Simulation summary

Crystal, Case, Theory, Remark, Result
"Si(111), with one H on each top Si atom", "etch step (*Si)SiH2(OH) + H2O(g) → *SiH + SiH2(OH)2(g) (H2O breaking the last Si-Si back bond), 1.15 nm² cell", transition-state theory on r2SCAN+rVV10, this method missed its lab check on barriers, log10 of the reaction rate per free site in s⁻¹ from the gas phase at 1 Torr and 25 °C -14.7; log10 of the reaction rate per free site in s⁻¹ from the gas phase at 1 Torr and 250 °C -7.4; log10 of the reaction rate per free site in s⁻¹ from the gas phase at 1 Torr and 600 °C -3.4; log base 10 of the per-second reaction rate constant of the adsorbed species at 25 °C -11.1; log base 10 of the per-second reaction rate constant of the adsorbed species at 250 °C -1.5; log base 10 of the per-second reaction rate constant of the adsorbed species at 600 °C 3.6
α-cristobalite SiO2(101) surface with 4.9 single silanol groups/nm², "reaction O-SiHCl2* + H → O-SiHCl* + HCl (ligand's removal by a hydrogen atom; following O-H* + SiHCl3 → O-SiHCl2* + HCl; the grafted Si is bonded to one O of the surface), lateral cell size 1.63 nm²", transition-state theory on r2SCAN+rVV10, not checked against measurements, log10 of the reaction rate per free site (s⁻¹) from the gas phase at 1 Torr and 100 °C -2.5; log10 of the reaction rate per free site (s⁻¹) from the gas phase at 1 Torr and 200 °C -0.8; log10 of the reaction rate per free site (s⁻¹) from the gas phase at 1 Torr and 300 °C 0.3; log10 of the reaction rate per free site (s⁻¹) from the gas phase at 1 Torr and 400 °C 1.1
Si0.5Ge0.5(100)-(2×1) with its dimer atoms each bearing one Cl, "etch step Cl2(g) → Cl (held as an anion, near the surface but with no covalent bond to it) + Cl (on the site's own Si and its neighbour Ge), with the surface's Si-Ge parted (the first reaction of Cl2 near the Si-Si back bond of (*Ge)(*GeCl)(*Si)SiCl), A = 1.22 nm² per surface cell", transition-state theory on r2SCAN+rVV10, this method missed its lab check on barriers; another bond may react more easily; one random arrangement of the alloy, log10 of the reaction rate per free site (s⁻¹) from the gas at 1 Torr and 25 °C -3.8; log10 of the reaction rate per free site (s⁻¹) from the gas at 1 Torr and 250 °C -1.1; log10 of the reaction rate per free site (s⁻¹) from the gas at 1 Torr and 600 °C 0.5; log10 of the kinetic constant in s⁻¹ for the adsorbed molecule passing over the barrier at 25 °C 2.9; log10 of the kinetic constant in s⁻¹ for the adsorbed molecule passing over the barrier at 250 °C 6.7
(0001) surface of β-Si3N4 covered by 6.0 NH2 and 6.0 NH per nm², "reaction N-H* + InMe3 → N-InMe2* + CH4 (first ligand exchange), lateral cell area of 1.50 nm²", transition-state theory on r2SCAN+rVV10, this method missed its lab check on barriers, "log10 of the reaction rate per free site in s⁻¹ from the gas at 1 Torr and 200 °C -2.8; log10 of the reaction rate per free site in s⁻¹ from the gas at 1 Torr and 300 °C -2.4; log10 of the reaction rate per free site in s⁻¹ from the gas at 1 Torr and 400 °C -2.1; log10[k(100 °C)/s⁻¹], starting from the adsorbed state -3.4; log10[k(200 °C)/s⁻¹], starting from the adsorbed state 0.0; log10[k(300 °C)/s⁻¹], starting from the adsorbed state 2.3"
otherwise clean GaAs(001)-β2(2×4) surface, "reaction H2(g) + Cl* → H* + HCl(g) (exchange with a surface group; the molecule's H atom bonds to the surface group's Cl atom, and the rest of the molecule stays on the surface) at a surface Ga atom at the trench's edge, co-adsorbed H on an adjacent As, slab supercell with 2.55 nm² surface area per side", transition-state theory on r2SCAN+rVV10, not checked against measurements, log10 of the reaction rate per free site in s⁻¹ from the gas at 1 Torr and 400 °C -7.0; log10 of the reaction rate per free site in s⁻¹ from the gas at 1 Torr and 550 °C -5.0; log10 of the reaction rate per free site in s⁻¹ from the gas at 1 Torr and 700 °C -3.7
otherwise H-passivated Ge(110) surface, "reaction Si3H8(g) → Si2H5* + SiH3* (dissociative adsorption) at two bonded surface atoms (bare Ge and bare Ge), lateral cell area of 1.36 nm²", transition-state theory on r2SCAN+rVV10, this method missed its lab check on barriers, "log10 of the reaction rate per free site in s⁻¹ from the gas at 1 Torr and 300 °C -2.6; log10 of the reaction rate per free site in s⁻¹ from the gas at 1 Torr and 400 °C -2.2; log10 of the reaction rate per free site in s⁻¹ from the gas at 1 Torr and 500 °C -1.8; log10[k(300 °C)/s⁻¹], starting from the adsorbed state 5.1; log10[k(400 °C)/s⁻¹], starting from the adsorbed state 6.1; log10[k(500 °C)/s⁻¹], starting from the adsorbed state 6.9"